First-principles data

crystal	case	method	remark	Ge-H bond distance [angstrom]	lower end of the Ge–Ge bond-length range [angstrom]	longest Ge-Ge bond distance [angstrom]	Ge–C bond length to the adsorbate [angstrom]
Si0.5Ge0.5(100), with OH on each dimer's Si and H on its Ge, on alternate sides of the row	surface Ge atom (bonded to H and 2 Ge, and to C of the adsorbate; 1.5 Å below the adsorbate-free surface's top heavy atom) beside reacted hexafluorobutadiene (inserted into a surface Ge-Si bond), coverage 0.82 per nm²	r2SCAN+rVV10	one random arrangement of the alloy; other products may be lower	1.54	2.42	2.44	2.06